Computed values

According to DFT (r2SCAN), hcp-Ru STGB (11$\bar{2}$1)[1$\bar{1}$00] with Ge solute (most stable site, solute coverage of 1 atom per 0.84 nm²) has a shortest Ge-Ru distance from the solute of 2.50 Å, a Bader charge of the Ge solute of 0.21 e and a Voronoi volume of the Ge solute of 13.9 Å³.
According to BEEF-vdW on rescaled rev-vdW-DF2 geometries, Zn-substituted ScSi(010) (Sc-terminated, one Sc → Zn, site depth 4.8 Å) (lattice parameters c < a < b) (remark: the same calculation in rev-vdW-DF2 missed its lab check on pure metals) has a substitution energy (Zn taken from solid Zn, Sc returned to solid Sc) of 2.61 eV.
At the rev-vdW-DF2 level, SiH$_4$ adsorbed on Ni-terminated δ-Ni$_2$Si(100) (axes b < a < c) precovered with 2.9 CH$_2$CHCH$_2$ per nm² (cell cross-section 1.05 nm^2) (remark: the layer rearranges into a higher form than its reference, and a lower one may exist) shows a shortest bond from adsorbate Si to surface Ni of 2.27 Å, a shortest bond from adsorbate H to surface Ni of 1.56 Å and a longest Si-H bond length within the adsorbate of 1.79 Å.
According to DFT (PBEsol), the Cl adatom on the (111) surface of Co (Fm$\bar{3}$m, no. 225) (vicinal (332) face without reconstruction, 11.3 Å terraces separated by close-packed B ledges (triangular microfacets), one Cl per 7.3 Å of ledge, occupying an hcp hollow at the centre of the terrace and bonding to 3 terrace Co) has a height above the unrelaxed terrace of 1.77 Å and a shortest Cl-Co distance of 2.28 Å.